DFT results

We ran at 0 K, r2SCAN+rVV10 on wurtz-stannite Ag2CdGeS4 and found that its maximum clamped Pockels coefficient r^S is 4.02 pm/V, its clamped (n³r)_max is 67.4 pm/V and its maximum clamped EO figure of merit n³r/εr (εr in the field direction) is 7.21 pm/V. When defect chalcopyrite CdAl2Te4 is calculated with at 0 K, r2SCAN+rVV10, the maximum clamped Pockels coefficient r^S is 4.48 pm/V, the largest n³r at constant strain is 86.0 pm/V and the best-direction ratio of clamped n³r to the dielectric constant along the field is 8.95 pm/V. When B2S2O9 in C2 is calculated with at 0 K, r2SCAN+rVV10, the maximum clamped Pockels coefficient r^S is 0.90 pm/V, the largest n³r at constant strain is 3.6 pm/V and the best-direction ratio of clamped n³r to the dielectric constant along the field is 0.83 pm/V. We ran at 0 K, r2SCAN+rVV10 on Cu2MgSiTe4 in I-4 and found that its maximum clamped Pockels coefficient r^S is 4.94 pm/V, its largest n³r at constant strain is 149.7 pm/V and its best-direction ratio of clamped n³r to the dielectric constant along the field is 13.44 pm/V. We ran at 0 K, r2SCAN+rVV10 on K3Al2(PO4)3 in Pna2_1 and found that its maximum clamped Pockels coefficient r^S is 0.34 pm/V, its largest n³r at constant strain is 1.1 pm/V and its best-direction ratio of clamped n³r to the dielectric constant along the field is 0.22 pm/V. When Li2MgGeTe4 in I-4 is calculated with at 0 K, r2SCAN+rVV10, the maximum clamped Pockels coefficient r^S is 7.23 pm/V, the largest n³r at constant strain is 108.6 pm/V and the best-direction ratio of clamped n³r to the dielectric constant along the field is 13.21 pm/V. We ran at 0 K, r2SCAN+rVV10 on cubic AlAs and found that its maximum clamped Pockels coefficient r^S is 1.08 pm/V, its clamped (n³r)_max is 25.4 pm/V and its maximum clamped EO figure of merit n³r/εr (εr in the field direction) is 2.50 pm/V. We ran at 0 K, r2SCAN+rVV10 on Nb2O2(Se2O5)(SeO3)2 in Pc and found that its maximum clamped Pockels coefficient r^S is 2.29 pm/V, its largest n³r at constant strain is 19.8 pm/V and its best-direction ratio of clamped n³r to the dielectric constant along the field is 1.34 pm/V. When Ga2Se3 in I41md is calculated with at 0 K, r2SCAN, the maximum clamped Pockels coefficient r^S is 1.78 pm/V, the maximum clamped EO figure of merit n³r/εr (εr in the field direction) is 2.95 pm/V and the clamped (n³r)_max is 21.4 pm/V. When K2NdP5O15 in Cc is calculated with at 0 K, r2SCAN, the maximum clamped Pockels coefficient r^S is 0.72 pm/V, the maximum clamped EO figure of merit n³r/εr (εr in the field direction) is 0.40 pm/V and the clamped (n³r)_max is 2.91 pm/V. We ran at 0 K, r2SCAN+rVV10 on Zn3WN4 in Pmn21 and found that its maximum clamped Pockels coefficient r^S is 1.79 pm/V, its largest n³r at constant strain is 30.4 pm/V and its best-direction ratio of clamped n³r to the dielectric constant along the field is 2.33 pm/V. When C6O2N4F6 in P2_1/c is calculated with at 0 K, the Pockels tensor, the maximum clamped Pockels coefficient r^S is 0.00 pm/V, the best-direction ratio of clamped n³r to the dielectric constant along the field is 0.00 pm/V and the largest n³r at constant strain is 0.00 pm/V.